First-principles data

| Compound | Symmetry | System | experiment | Theory | Remark | Result |
|---|---|---|---|---|---|---|
| Fe2P-type Pt2Ge | P-62m | - | a = 6.683, c = 3.527 Å (Fe2P type) | PBE | - | cell parameter a 6.820 Å; lattice constant c 3.541 Å; density ρ 16.16 g cm⁻³; average nearest-neighbor distance 2.511 Å; mean bond length at the Ge site for 9-fold coordination 2.650 Å |
| Ga2AlP2Sb | P3m1 | (11-20) surface, 8.1 Å film | - | HSE06 | - | calculated VBM–CBM gap 1.6 eV |
| tetragonal tungsten disilicide | I4/mmm | (0 0 1) surface plane, 11.7 Å thin film | - | LDA | - | γ_surf 2.9 J/m² |
| Cd3S2Se | Cm | phosphorus substitutional on selenium (site 1 of 2), 1 in every 6 substituted | - | PBEsol | - | substitutional energy 2.1 eV |
| Al5GaAs6 | P31m | (10-10) surface, 12.1 Å film | - | HSE06@PBE | - | calculated VBM–CBM gap 2.0 eV |
| GeFe2O4 | Fd-3m | - | - | PBE | - | magnetic moment per atom 1.1 μ_B/atom |
| NaAlGe | P4/nmm | (1 0 0) surface plane, 8.4 Å thin film | - | RPBE | - | work function Φ 3.1 eV |
| Mg3Zn4S3Se4 | Imm2 | phosphorus substitutional on selenium (site 4 of 4), doped with 25% phosphorus | - | PBEsol | - | cell parameter a 3.917 Å; b-axis length 3.922 Å; lattice constant c 40.12 Å; average distance from the dopant site to its 4 nearest neighbors 2.357 Å; relative change in volume per atom -1.996 % |
| L10 PdAu | P4/mmm | - | - | r2SCAN | - | enthalpy of mixing ΔH_mix with respect to pure Fm-3m gold and Fm-3m palladium -97.83 meV per atom |
| D03 TaW3 | - | (1 1 0) surface plane, 9.0 Å thin film | - | PBEsol | doubtful: it includes the strain energy of another functional's geometry | γ_surf 3.4 J/m² |
| Hg2PBr | R3m | - | - | PBE | - | volume 32 Å3/atom |
| W3MoS2Se6 | P3m1 | chlorine substitutional on sulfur (next to 3 Mo), 1 in every 6 substituted | - | r2SCAN | doubtful | calculated largest gap near EF 0.666 eV |
| BaHCl | P4/nmm | (100) surface, 6.5 Å film | - | HSE06@PBE | - | ionization energy 5.2 eV |
| AlBAs2 | R3m | Zn substituting for B, 1 in 7 | - | PBE+D3 | - | substitutional energy -1.3 eV |
| TaNb5O15 | P1 | - | - | SevenNet-0+D3(BJ) (machine-learned potential) | - | G_Hill 43.98 GPa; Young's modulus (Voigt–Reuss–Hill average) 115.5 GPa; highest Γ-point phonon frequency of the simulation cell 905.8 cm⁻¹; mixing enthalpy with respect to Cm Ta2O5 and Cm Nb2O5 -3.907 meV per atom; Poisson's ratio νH in the Hill approximation 0.313; vL (polycrystal) 5.529 km s⁻¹ |
| HfZr3Sn4Se16 | - | freestanding sheet | - | PET-MAD-S 1.6 (machine-learned potential) | - | ΔE_mix vs. isostructural 2D HfSnSe4 and 2D ZrSnSe4 -0.266 meV per atom |
| PdNiSi2 | Pmc2_1 | - | - | PBEsol | - | volume 13 Å3/atom |
| CoIrNi2Si8 | R-3m | - | - | PBEsol | - | C33 306.4 GPa; C44 58.55 GPa; highest Γ-point phonon frequency of the simulation cell 400.7 cm⁻¹; Poisson's ratio νH in the Hill approximation 0.335; vL (polycrystal) 6.525 km s⁻¹; transverse sound velocity vt of the polycrystalline aggregate 3.250 km s⁻¹ |
| ordered FeSe0.5S0.5 | - | freestanding sheet | - | r2SCAN | - | work function Φ 4.7 eV |
| HfZrTi2O8 | Imm2 | antimony substitutional on titanium (site 1 of 2), 1 in every 6 substituted | - | PBEsol | doubtful: it includes the strain energy of another functional's geometry | substitutional energy 6.7 eV |
| AgCu2Sn | Cmcm | - | - | PBEsol | - | enthalpy of formation 0.0 eV/atom |
| ordered Sn0.25Si0.75 | P3m1 | (11-20) surface plane, 10.0 Å thick hydrogen-passivated film | - | r2SCAN | - | electron affinity (EA) 3.3 eV |
| CoNi3Si8 | Cmmm | Ru substituting for Ni (site 1 of 2), 1 in 6 | - | r2SCAN | doubtful: it includes the strain energy of another functional's geometry | substitutional energy 0.3 eV |
| HfZr2TiN4 | P4/mmm | neutral zirconium vacancy, pure-element reservoirs, 32-atom supercell | - | PBE | - | defect formation energy 3.2 eV |
| Si3CGe2 | I-4m2 | (1 0 0) surface plane, 3.6 Å thin film | - | LDA | - | ionization energy 4.5 eV |
| ordered SnS0.5Te0.5 | R-3m | (11-20) surface plane, 8.5 Å thin film | - | PET-OMAD-S (machine-learned potential) | - | γ_surf 0.3 J/m² |
| wurtzite AlAs | P63mc | (10-10) surface, 10.3 Å film | AlAs (F-43m): electron affinity 3.5 eV (approximate value) | PBE+D3(BJ) | doubtful: the k-points may have missed a band edge, or a crossing of bands | electron affinity (EA) 3.6 eV |
| PdZn | R-3m | - | - | PBEsol | - | density of states N(E) averaged over approximately EF ± 0.4 eV 0.394 states/eV per atom |
| ordered Ga0.75Al0.25N | P3m1 | (11-20) surface plane, 6.4 Å thin film | - | HSE06@PBE | - | electron affinity (EA) 3.6 eV |
| CoPdSi2 | P2_1 | (1 0 0) surface plane, 13.8 Å thin film | - | PBEsol | - | work function Φ 4.7 eV |
| Zr2Al | I4/mcm | neutral aluminum vacancy, Al-rich limit, 24-atom supercell | - | r²SCAN+SOC | doubtful: it includes the strain energy of another functional's geometry | defect formation energy 2.4 eV |
| Sr-122 | I4/mmm | (1 0 1) surface plane, 11.3 Å thin film | - | PBE | doubtful | average nearest-neighbor distance 2.485 Å; slab thickness between the outermost nuclei 10.26 Å; separation of the closest pair of atoms 2.263 Å |